Calculated properties

- Tl4CuTe3 (I4/mcm, tetragonal): r2SCAN+rVV10 calculated density 9.16 g cm⁻³, E_compound − E_competing phases 196 meV atom⁻¹, cohesion energy 2.73 eV/atom, density of states at the Fermi level 0.65 per eV per atom
- Li3FeN2 (lithium nitridoferrate(III)) (Ibam, orthorhombic): DFT (r2SCAN) calculated density 3.16 g cm⁻³, E_compound − E_competing phases -75 meV atom⁻¹, cohesion energy 3.73 eV/atom
- ZnMn3Te4 (I-42m, tetragonal): r2SCAN+rVV10 calculated density 5.09 g cm⁻³, E_compound − E_competing phases 20 meV atom⁻¹, cohesion energy 3.29 eV/atom
- ThBC (Cmcm, orthorhombic): rev-vdW-DF2 calculated density 9.75 g cm⁻³, E_compound − E_competing phases 38 meV atom⁻¹, density of states at the Fermi level 0.66 per eV per atom [lab value: ThBC (P4122): density 9.47 g/cm³ (from unit cell)]
- Li5Pd (P6322): DFT (r2SCAN) calculated density 2.47 g cm⁻³, E_compound − E_competing phases 26 meV atom⁻¹, cohesion energy 2.16 eV/atom, density of states at the Fermi level 0.35 per eV per atom
- VFeSb (P6_3/mmc, hexagonal): DFT-PBEsol calculated density 8.92 g cm⁻³, density of states at the Fermi level 1.24 per eV per atom
- CoCr2O7 (C2, monoclinic): DFT-PBE calculated density 3.38 g cm⁻³, E_compound − E_competing phases -9 meV atom⁻¹, cohesion energy 5.06 eV/atom
- MnTcI2Br4 (P1, triclinic): r2SCAN+U calculated density 4.50 g cm⁻³
- LiO3 (lithium ozonide) (Imm2, orthorhombic): DFT (r2SCAN) calculated density 2.35 g cm⁻³, E_compound − E_competing phases 118 meV atom⁻¹, cohesion energy 3.18 eV/atom
- PrFeSi2 (Cmcm, orthorhombic): DFT-PBE calculated density 5.94 g cm⁻³, E_compound − E_competing phases 23 meV atom⁻¹, density of states at the Fermi level 0.58 per eV per atom
- CuFeSeS (P2): DFT (r2SCAN) calculated density 4.73 g cm⁻³, E_compound − E_competing phases 15 meV atom⁻¹, cohesion energy 3.96 eV/atom
- SrMn2O4 (P2/c, monoclinic): r2SCAN+U+rVV10 calculated density 4.69 g cm⁻³, E_compound − E_competing phases 41 meV atom⁻¹